{"compound": "orthorhombic SnPbGe4", "space_group": "Imm2, no. 44", "system": "+4.5% shear strain between [010] and [100]", "method": "HSE06", "calculated band gap [eV]": 0.00}
{"compound": "trigonal CoPdCu2In", "space_group": "P3m1, no. 156", "method": "r²SCAN", "remark": "not the ground state", "calculated band gap [eV]": 0.00}
{"compound": "rhombohedral Ir6SnPb5", "space_group": "R32, no. 155", "method": "GGA-PBEsol", "calculated band gap [eV]": 0.00}
{"compound": "tetragonal Mg3Zn2Sn", "space_group": "P4/mmm, no. 123", "method": "BLYP", "calculated band gap [eV]": 0.00}
{"compound": "VTa2Mo", "space_group": "P4/mmm", "method": "HSE06", "calculated band gap [eV]": 0.00}
{"compound": "WSTe", "space_group": "F-43m", "system": "on the lattice of SnSTe", "method": "HSE06", "calculated band gap [eV]": 0.00}
{"compound": "HfV2S4", "space_group": "Imma", "method": "PBEsol+DMFT", "calculated band gap [eV]": 0.77}
{"compound": "TiCoSi", "space_group": "P4/nmm", "system": "at 15 GPa", "method": "HSE06", "calculated band gap [eV]": 0.00}
{"compound": "monoclinic Mg2ZnC3N6", "space_group": "C2/m, no. 12", "system": "at 16 GPa", "method": "HISS+SOC", "calculated band gap [eV]": 5.31}
{"compound": "hexagonal YAu5", "space_group": "P6/mmm, no. 191", "method": "HSE06", "calculated band gap [eV]": 0.00}
{"compound": "monoclinic NaSe", "space_group": "C2/m, no. 12", "system": "on the lattice of NaS", "method": "LC-ωPBE", "calculated band gap [eV]": 6.77}
{"compound": "tetragonal Li2SnGeS4", "space_group": "I-42m, no. 121", "method": "HSE06", "calculated band gap [eV]": 2.43}